Computed values

Fe$_2$AgS$_3$ in P2$_1$/c, (010) surface, 9.2 Å film by PBEsol+DMFT => largest persistent d-electron local moment in the paramagnet 1.857 Bohr magnetons, max. d-shell μ$_{inst}$ 2.435 Bohr magnetons, ratio of the quasiparticle effective mass to the band mass 2.399
Pt$_2$Sn$_3$ in P6$_3$/mmc, nickel atom occupying a tin lattice site (10-fold site), 5.56% Ni by PBEsol+DMFT => largest persistent d-electron local moment in the paramagnet 0.496 Bohr magnetons, max. d-shell μ$_{inst}$ 1.010 Bohr magnetons
NbCo8 in Immm by PBEsol+DMFT => largest persistent d-electron local moment in the paramagnet 0.618 Bohr magnetons, max. d-shell μ$_{inst}$ 1.740 Bohr magnetons, ratio of the quasiparticle effective mass to the band mass 2.005
γ′-TiCo$_3$, platinum atom occupying a cobalt lattice site, 1 in 24 by PBEsol+DMFT => largest persistent d-electron local moment in the paramagnet 0.343 Bohr magnetons
V$_4$AuC$_2$S in P$\bar{6}$m2, neutral sulfur vacancy, 32-atom cell by PBEsol+DMFT => largest persistent d-electron local moment in the paramagnet 0.197 Bohr magnetons, max. d-shell μ$_{inst}$ 1.822 Bohr magnetons
IrCo in P$\bar{6}$m2, (11$\bar{2}$0) surface, 4.0 Å film by PBEsol+DMFT => largest persistent d-electron local moment in the paramagnet 1.464 Bohr magnetons, max. d-shell μ$_{inst}$ 1.855 Bohr magnetons, ratio of the quasiparticle effective mass to the band mass 3.187
CrNiP in Pnma, (001) surface, 6.7 Å film by PBEsol+DMFT (remark: not the ground state) => largest persistent d-electron local moment in the paramagnet 3.659 Bohr magnetons, max. d-shell μ$_{inst}$ 3.859 Bohr magnetons
Ti$_4$SnTe$_8$ in R$\bar{3}$m, neutral titanium vacancy (site 2 of 2), 26-atom cell by PBEsol+DMFT => largest persistent d-electron local moment in the paramagnet 0.413 Bohr magnetons, max. d-shell μ$_{inst}$ 1.656 Bohr magnetons
tetragonal Heusler Rh$_2$CoSb, copper atom occupying a cobalt lattice site, 1 in 8 by PBEsol+DMFT => largest persistent d-electron local moment in the paramagnet 1.749 Bohr magnetons, max. d-shell μ$_{inst}$ 1.920 Bohr magnetons
tetragonal Ba$_2$CoSi$_2$O$_7$ by PBEsol+DMFT => largest persistent d-electron local moment in the paramagnet 2.884 Bohr magnetons, max. d-shell μ$_{inst}$ 2.905 Bohr magnetons
La2IrRhP2O2 in P-4m2, Mn substituting for Rh, 1 in 4 by PBEsol+DMFT => largest persistent d-electron local moment in the paramagnet 0.200 Bohr magnetons, max. d-shell μ$_{inst}$ 1.876 Bohr magnetons
BaLaNi$_2$As$_2$ in P$\bar{3}$m1, antimony atom occupying an arsenic lattice site, 1 in 8 by PBEsol+DMFT => largest persistent d-electron local moment in the paramagnet 0.113 Bohr magnetons, max. d-shell μ$_{inst}$ 0.973 Bohr magnetons
CrAl4, (101) film, about 12 Å thick ({215} on the underlying tetragonal axes), with Au for the outermost Al by PBEsol+DMFT => largest persistent d-electron local moment in the paramagnet 3.560 Bohr magnetons, max. d-shell μ$_{inst}$ 3.781 Bohr magnetons
orthorhombic InS, chromium atom occupying an indium lattice site, 1 in 16 by PBEsol+DMFT => largest persistent d-electron local moment in the paramagnet 3.153 Bohr magnetons, max. d-shell μ$_{inst}$ 3.367 Bohr magnetons
alpha-OsP$_4$, manganese atom occupying an osmium lattice site, 1 in 6 by PBEsol+DMFT => largest persistent d-electron local moment in the paramagnet 1.180 Bohr magnetons, max. d-shell μ$_{inst}$ 1.923 Bohr magnetons
V$_5$Mo$_7$ in C2/m by PBEsol+DMFT => largest persistent d-electron local moment in the paramagnet 0.129 Bohr magnetons, max. d-shell μ$_{inst}$ 1.861 Bohr magnetons, ratio of the quasiparticle effective mass to the band mass 1.171
NbVFe$_2$ in P4/mmm by PBEsol+DMFT => largest persistent d-electron local moment in the paramagnet 0.845 Bohr magnetons, max. d-shell μ$_{inst}$ 1.924 Bohr magnetons
H4MnAs3NS6 in R3 by PBEsol+DMFT => largest persistent d-electron local moment in the paramagnet 4.793 Bohr magnetons, max. d-shell μ$_{inst}$ 4.816 Bohr magnetons
In$_7$Te$_{10}$ in R32, titanium atom occupying an indium lattice site (site 1 of 3), 1 in 14 by PBEsol+DMFT => largest persistent d-electron local moment in the paramagnet 1.072 Bohr magnetons, max. d-shell μ$_{inst}$ 1.667 Bohr magnetons
NbSn$_2$S$_6$ in R$\bar{3}$, freestanding sheet, 1 layer by PBEsol+DMFT => largest persistent d-electron local moment in the paramagnet 0.210 Bohr magnetons, max. d-shell μ$_{inst}$ 1.655 Bohr magnetons, ratio of the quasiparticle effective mass to the band mass 1.125
L12 CrPt$_3$, hafnium atom occupying a platinum lattice site, 1 in 24 by PBEsol+DMFT => largest persistent d-electron local moment in the paramagnet 3.686 Bohr magnetons, max. d-shell μ$_{inst}$ 3.893 Bohr magnetons
Sc$_{12}$FeRu$_{17}$Sn$_6$ in P$\bar{3}$1m by PBEsol+DMFT => largest persistent d-electron local moment in the paramagnet 2.035 Bohr magnetons, max. d-shell μ$_{inst}$ 2.378 Bohr magnetons
TiMn$_2$ in Fd$\bar{3}$m, neutral titanium vacancy, 24-atom cell by PBEsol+DMFT => largest persistent d-electron local moment in the paramagnet 0.857 Bohr magnetons, max. d-shell μ$_{inst}$ 2.228 Bohr magnetons
B2 IrAl in Pm-3m, Mo substituting for Al, 1 in 16 by PBEsol+DMFT => largest persistent d-electron local moment in the paramagnet 1.820 Bohr magnetons, max. d-shell μ$_{inst}$ 2.368 Bohr magnetons